DFT results

When Ta(NMe2)5 adsorbed on hydroxylated monoclinic HfO2(-111), with 2.3 terminal OH, 2.3 bridging OH and 2.3 H2O per nm² (intact molecule, surface coverage 0.76 nm^-2) is calculated with r²SCAN+rVV10, the slab deformation energy is 0.33 eV, the deformation energy of the adsorbate is 0.30 eV, the interaction term of the adsorption energy, with adsorbate and surface in their deformed geometries is -1.57 eV and the nonlocal correlation contribution to the adsorption energy (dispersion) is -0.77 eV.
We ran r²SCAN+rVV10 on SiMe3(NHSiMe3) adsorbed on amorphous SiO2 with 2.1 OSiMe3 and 2.1 OH per nm² (intact molecule, surface coverage 0.69 nm^-2) (remark: one small patch, and a learned potential made the glass; the surface is metastable, as it has a lower form) and found that its slab deformation energy is 0.13 eV, its deformation energy of the adsorbate is 0.04 eV, its interaction term of the adsorption energy, with adsorbate and surface in their deformed geometries is -0.93 eV and its nonlocal correlation contribution to the adsorption energy (dispersion) is -0.62 eV.
We ran r²SCAN+rVV10 on BF<sub>3</sub> on a Si(100)-(2×1) slab whose dimer atoms each carry one Cl (intact molecule, surface coverage 0.85 nm^-2) and found that its slab deformation energy is 0.00 eV, its deformation energy of the adsorbate is 0.00 eV, its interaction term of the adsorption energy, with adsorbate and surface in their deformed geometries is -0.19 eV, its nonlocal correlation contribution to the adsorption energy (dispersion) is -0.11 eV, its change in zero-point energy upon adsorption is 0.01 eV and its highest-frequency harmonic mode of the adsorbate is 1452 cm^-1.
We ran r²SCAN+rVV10 on SiF<sub>4</sub>-adsorbed hydroxylated anatase TiO<sub>2</sub> (001) surface, 4.7 terminal OH groups/nm² (intact molecule, surface coverage 0.78 nm^-2) (remark: distant slab atoms move, so it may depend on the cell's size; the real surface's reconstruction is left out) and found that its slab deformation energy is 1.46 eV, its deformation energy of the adsorbate is 2.98 eV, its interaction term of the adsorption energy, with adsorbate and surface in their deformed geometries is -5.58 eV, its nonlocal correlation contribution to the adsorption energy (dispersion) is -0.34 eV, its change in zero-point energy upon adsorption is 0.03 eV and its highest-frequency harmonic mode of the adsorbate is 988 cm^-1.
We ran r²SCAN+rVV10 on RuCpEt(CO)2 adsorbed on bare Ru(0001) (intact molecule, surface coverage 0.99 nm^-2) (remark: at best metastable, as a reacted form is lower in r2SCAN+rVV10) and found that its slab deformation energy is 0.34 eV, its deformation energy of the adsorbate is 2.87 eV, its interaction term of the adsorption energy, with adsorbate and surface in their deformed geometries is -6.43 eV and its nonlocal correlation contribution to the adsorption energy (dispersion) is -1.11 eV.
We ran r²SCAN+rVV10 on Cl atom adsorbed on the clean Ta(110) surface (areal density of adsorbates: 0.81 nm⁻²) and found that its slab deformation energy is 0.11 eV, its interaction term of the adsorption energy, with adsorbate and surface in their deformed geometries is -5.18 eV, its nonlocal correlation contribution to the adsorption energy (dispersion) is -0.18 eV, its change in zero-point energy upon adsorption is 0.03 eV and its highest-frequency harmonic mode of the adsorbate is 259 cm^-1.
When atomic F adsorbed on hydroxylated hexagonal La2O3(0001), with 10.0 OH per nm² (coverage 0.83 per nm²) is calculated with r²SCAN+rVV10 (remark: one of several forms of this termination; the surface is metastable, as it has a lower form), the slab deformation energy is 1.88 eV, the interaction term of the adsorption energy, with adsorbate and surface in their deformed geometries is -5.37 eV, the nonlocal correlation contribution to the adsorption energy (dispersion) is -0.10 eV, the change in zero-point energy upon adsorption is 0.04 eV and the highest-frequency harmonic mode of the adsorbate is 308 cm^-1.
When Cr(CO)6 adsorbed on bare TiN(100) (coverage 0.86 per nm², intact) is calculated with r²SCAN+rVV10, the slab deformation energy is 0.90 eV, the deformation energy of the adsorbate is 2.04 eV, the interaction term of the adsorption energy, with adsorbate and surface in their deformed geometries is -4.70 eV and the nonlocal correlation contribution to the adsorption energy (dispersion) is -0.71 eV.
We ran r²SCAN+rVV10 on benzotriazole adsorbed on hydroxylated α-Al2O3(0001), with 15.3 bridging OH per nm² (intact molecule, surface coverage 0.73 nm^-2) and found that its slab deformation energy is 0.17 eV, its deformation energy of the adsorbate is 0.10 eV, its interaction term of the adsorption energy, with adsorbate and surface in their deformed geometries is -1.29 eV and its nonlocal correlation contribution to the adsorption energy (dispersion) is -0.44 eV.
We ran r²SCAN+rVV10 on distorted cubic TaN(100), bare, with adsorbed SO<sub>2</sub> (intact molecule, surface coverage 0.65 nm^-2) (remark: distant slab atoms move, so it may depend on the cell's size; the thin slab distorts; the surface is metastable, as it has a lower form) and found that its slab deformation energy is 0.95 eV, its deformation energy of the adsorbate is 1.42 eV, its interaction term of the adsorption energy, with adsorbate and surface in their deformed geometries is -6.24 eV, its nonlocal correlation contribution to the adsorption energy (dispersion) is -0.31 eV, its change in zero-point energy upon adsorption is 0.03 eV and its highest-frequency harmonic mode of the adsorbate is 738 cm^-1.
We ran r²SCAN+rVV10 on H2O adsorbed on amorphous Si3N4 with 4.3 NH2 and 4.3 NH per nm² (coverage 0.86 per nm², intact) (remark: one small patch, and a learned potential made the glass; the surface is metastable, as it has a lower form) and found that its slab deformation energy is 0.13 eV, its deformation energy of the adsorbate is 0.02 eV, its interaction term of the adsorption energy, with adsorbate and surface in their deformed geometries is -0.90 eV, its nonlocal correlation contribution to the adsorption energy (dispersion) is -0.11 eV, its change in zero-point energy upon adsorption is 0.10 eV and its highest-frequency harmonic mode of the adsorbate is 3551 cm^-1.
We ran r²SCAN+rVV10 on CoCp2 adsorbed on a free monolayer of MoS2 (intact molecule, surface coverage 0.72 nm^-2) (remark: the gap nearly closes, so it's sensitive to the cell and method) and found that its slab deformation energy is 0.00 eV, its deformation energy of the adsorbate is 0.05 eV, its interaction term of the adsorption energy, with adsorbate and surface in their deformed geometries is -0.76 eV and its nonlocal correlation contribution to the adsorption energy (dispersion) is -0.40 eV.